DFT results

Task: estimate the r2SCAN on HSE06 geometries result for the vacancy–W complex (V$_{\mathrm{Ga}}$–W$_{\mathrm{In}}$) in indium gallium zinc oxide (InGaZnO$_4$) in #10 (Ga and Zn ordered in rows, charge +1, spin 1/2, on the In site with 6 O at a mean 2.19 Å, about C1 symmetry, nucleus: Ga with 5 O at 1.81 to 2.15 Å, 2.15 Å from the atom with the most spin) (remark: not fully relaxed; the isotropic part lacks core polarization; in a test radical the isotropic part was over 25% off the all-electron value).
Answer: ⁶⁹Ga isotropic hyperfine coupling -44.8 MHz and anisotropic part (A∥ − a$_{iso}$)/2 of the ⁶⁹Ga hyperfine interaction -0.99 MHz

Task: estimate the transition-state theory on HSE06-D3(BJ)//r2SCAN+rVV10 result for HfCl4 adsorbed on a full inhibitor layer of HCOOH (bound by HCOOH + OH* → CHO2* + H2O; 4.1 per nm²) on amorphous SiO2 with 4.1 OH per nm² (1.45 nm² cell) (remark: not checked against measurements; one patch of a glass that a learned potential made; the slab has a lower form; with estimated vibrations).
Answer: Arrhenius activation energy of molecular desorption at 250 °C 1.29 eV, base-10 logarithm of the rate constant for desorption of the intact molecule in s⁻¹ at 150 °C 2.6, base-10 logarithm of the rate constant for desorption of the intact molecule in s⁻¹ at 250 °C 5.5 and base-10 logarithm of the rate constant for desorption of the intact molecule in s⁻¹ at 350 °C 7.5

Task: estimate the r2SCAN+rVV10 result for polar orthorhombic (Pca21) HfO$_2$ with Gd on 6.25% of the cation sites and compensating vacancies on 1.56% of the O sites ((001) film at -2% biaxial strain, one quasi-random Hf30Gd2O63 cell, single domain, axis 1 the long one and 3 along the polarization as counted from fluorite) (remark: not checked against measurements).
Answer: piezoelectric tensor element e33 -0.94 C/m2, piezoelectric tensor element e31 -0.77 C/m2, piezoelectric tensor element e32 -1.53 C/m2, piezoelectric tensor element e15 0.00 C/m2 and piezoelectric tensor element e24 0.74 C/m2

Q: What does PBE0-D3(BJ)/SMD//B3LYP-D4 give for the aqueous cleavage of the Si-O bond of Si-OH at a corner of the cage Si4O6, whose other corners bear H (a cluster model of SiO2) by H3PO4 (3 further explicit waters, etchant at 1 mol/L, associative path) (remark: this method missed its lab check)?
A: The G(reactant complex) − G(separated reactants) at 25 °C is 9.2 kJ/mol, the free energy of intermediate 1 (adduct) at 25 °C with respect to the separated reactants is 29.3 kJ/mol, the TS2 free energy referenced to the free reactants (H-transfer step, T = 25 °C) is 37.5 kJ/mol, the relative free energy at 25 °C of the adduct formed as the second intermediate, with the sum of the isolated reactants set to zero is 38.9 kJ/mol, the ΔG(TS3, Si–O cleavage) vs. separated reactants at 25 °C is 50.0 kJ/mol and the G$_{rel}$ of the product complex (25 °C, reference: infinitely separated reactants) is 28.3 kJ/mol.

Task: estimate the r2SCAN+rVV10 result for tetrakis(dimethylamido)hafnium adsorbed on a full inhibitor layer of pivalic acid (bound by tBuCOOH + OH* → C5H9O2* + H2O; 3.3 per nm²) on amorphous HfO$_2$ film surface with an areal OH density of 6.7/nm² (1.19 nm² cell) (remark: one patch of a glass that a learned potential made).
Answer: closest N···H contact, N of the molecule to H of an inhibitor 2.64 angstrom, elevation of the precursor's Hf above the highest non-hydrogen atom of the undisturbed layer 2.3 angstrom and Bader charge of the adsorbate 0.01 e

Q: What does scalar-relativistic r2SCAN give for an isolated pair of neutral V and In atoms (lowest electronic state found, spin-unrestricted)?
A: The ⟨S²⟩ at 2 Å is 12.01, the ⟨S²⟩ at 2.2 Å is 12.01 and the ⟨S²⟩ at 2.4 Å is 12.01.

Q: What does DFT (PBEsol) give for the band of the rock of CH3 bonded to N (the 2nd highest in wavenumber of 4 such; one mode per cell) at the reacting site after the step N-H* + SiMe2(NMe2)2 → N-SiMe2(NMe2)* + HNMe2 on β-Si$_3$N$_4$(0001) (NH$_2$: 6.0 nm⁻², NH: 6.0 nm⁻²) (1.5 nm² cell) (remark: such values missed their lab check in r2SCAN+rVV10; the product may have lower forms)?
A: The ω$_{harm}$ is 1117 cm-1.

Q: What does PBEsol ΔSCF on r2SCAN geometries give for the P–P complex (P$_{\mathrm{Si}}$–P$_{\mathrm{C}}$) in 4H-carborundum (4H polytype, charge 0, on the C site with 4 Si at 1.88 to 1.90 Å and the Si site with 4 C at 1.88 to 1.89 Å, atom: P with 3 Si at 2.14 to 2.15 Å and 1 P at 2.40 Å, part of the defect) (remark: such values missed their lab check, which had only other elements)?
A: The P 2p XPS chemical shift vs. P on the Si site (q = +1) is -3.82 eV.

Task: estimate the rev-vdW-DF2 with spin-orbit coupling result for a vertical heterojunction of single-layer WS$_2$ over single-layer MoS$_2$ in parallel AbA BcB stacking (sites lettered from the bottom, anions in capitals, strained to a common lattice, doped by two symmetric gates, carriers at 300 K, atoms held fixed) (remark: not checked against measurements).
Answer: proportion of carriers residing in layer 1 from the bottom for a total sheet hole density of 3×10¹³ cm⁻² 0.40, proportion of carriers residing in layer 2 from the bottom for a total sheet hole density of 3×10¹³ cm⁻² 0.60, proportion of carriers residing in layer 1 from the bottom for a total sheet hole density of 1×10¹³ cm⁻² 0.39, proportion of carriers residing in layer 2 from the bottom for a total sheet hole density of 1×10¹³ cm⁻² 0.61, proportion of carriers residing in layer 1 from the bottom for a total sheet hole density of 0.3×10¹³ cm⁻² 0.38 and proportion of carriers residing in layer 2 from the bottom for a total sheet hole density of 0.3×10¹³ cm⁻² 0.62

Q: What does rev-vdW-DF2 give for a cluster of 2 Ru atoms on the bare GaAs(110) surface (lowest form found, including any reaction with the surface) (remark: the same calculation in r2SCAN+rVV10 missed its lab check; an atom lies within the surface; it reacts with the surface, and a lower structure may well be missing)?
A: The average adatom–adatom binding energy per atom of the cluster, isolated-adatom reference (positive = attractive) is 0.68 eV, the formation energy per atom with respect to bulk metal is 1.73 eV and the average binding energy per atom of the supported cluster, free-atom reference (positive = bound) is 5.43 eV.

Q: What does ωB97X-D3(BJ) give for the transition state of the gas-phase reaction Ru(tmm)(CO)2 + Si(NH2)(OSiH3)3 → RuH(NHSi(OSiH3)3)(tmm)(CO)2 (triplet path; second reactant: a molecular model of an amino group on oxide; surface modeled: silicon oxynitride; tmm: trimethylenemethane)?
A: The absolute value of the imaginary frequency is 1118 cm-1, the sum of Hirshfeld atomic charges Σq over the fragment from reactant 1 is 0.11 e and the sum of atomic spin populations over the first reactant is 1.50.

Q: What does PBEsol on rescaled r2SCAN geometries give for the Mg-O pair (Mg on Al's site and interstitial O) in Al in Fm-3m (108-site supercell, 1.96 Å apart, sharing 3 host neighbours, O beside 3 Al) (remark: not checked against measurements; takes r2SCAN's k-mesh correction, which is too large for this functional)?
A: The E$_b$ (positive if bound) is 0.195 eV.

Task: estimate the DFT (PBEsol) result for polar o-ZrO$_2$ (Pca21) with 12.5% Y on the cation sublattice, 3.12% compensating vacancies on the O sublattice and sequential dopant filling of neighboring cation planes normal to the a axis (stress-free, Zr28Y4O62 cell, single domain, axis 1 the long one and 3 along the polarization as counted from fluorite) (remark: not checked against measurements; the polar phase is strongly distorted).
Answer: d$_{33}$ -1.2 pm/V, d$_{31}$ 0.2 pm/V, d$_{32}$ -2.0 pm/V, d$_{15}$ 1.1 pm/V, d$_{24}$ 16.7 pm/V and effective piezoelectric coefficient d33,f of a clamped film along c -1.87 pm/V

Q: What does r2SCAN+rVV10 give for perovskite SrTiO3 with 7 Sn for Ti in 8 formula units (one quasi-random cell, stress-free, space group P-1) (remark: not checked against measurements)?
A: The O weight at the valence band maximum (VBM) is 0.96, the fraction of O character at the bottom of the conduction band is 0.48 and the fraction of Sn character at the bottom of the conduction band is 0.45.

Task: estimate the r2SCAN meta-GGA result for a P-for-Ge substitution (P$_{\mathrm{Ge}}$) in zinc blende GeSi.
Answer: phosphorus Bader net charge at a total defect charge of +1 -1.50 e and phosphorus Bader net charge at a total defect charge of 0 -1.50 e

Q: What does vdW-DF2 give for OH on the bare copper (111) surface (coverage 1.14 per nm², intact)?
A: The shortest adsorbate–surface O–Cu distance is 2.08 angstrom.